DFT results

We ran GGA-PBEsol on Zr2PdSi2 in Immm, orthorhombic (remark: without LO-TO splitting) and found that its top zone-centre optical mode is 443 cm-1.
When Al4TeS5 in Imm2, orthorhombic is calculated with r²SCAN, the ΔHf is -1.14 eV atom⁻¹.
When Al substituting for Co (site 2 of 4) in Co3Cu in P-6m2 (16.7% Al) is calculated with GGA-PBEsol (remark: doubtful: the run may have ended in a false, metastable or unconverged electronic or spin state), the DOS within ~0.4 eV of EF is 0.996 states/eV per atom, the electron spin polarization in an energy window around EF is -24.57 %, the cell spin magnetic moment is 4.764 μB and the maximum spin magnetic moment on a single atom is 1.595 μB.
We ran HSE on a neutral Ga self-interstitial (Ga_{i}) in In3GaN4 in I-42m, tetragonal (32-atom supercell, referenced to the pure elements) (remark: doubtful: it includes the strain energy of another functional's geometry) and found that its energy of formation is 5.87 eV.
When a neutral vacant Mg site (Va_{Mg}) (next to 4 Ca and 8 Mg) in CaMg5La2 in C2/m, monoclinic (32-atom supercell, referenced to the pure elements) is calculated with MACE-MPA-0 (machine-learned potential) (remark: doubtful: it relaxed to a cell whose proportions differ from the given one's by over 8%), the energy of formation is 1.29 eV.
When Zn substituting for Al in Mg3Ag4Al in R-3m (1 in 4) is calculated with r2SCAN+rVV10, the DOS within ~0.4 eV of EF is 0.256 states/eV per atom.
When Sr4Cu3AgZn2 in Cm is calculated with r²SCAN, the ΔHf is -0.14 eV atom⁻¹.
When an In substitutional on Cu (In_{Cu}) in SrCu3O4 in Pm-3n, cubic (1 out of 12) is calculated with vdW-DF-cx, the DOS within ~0.4 eV of EF is 0.378 states/eV per atom.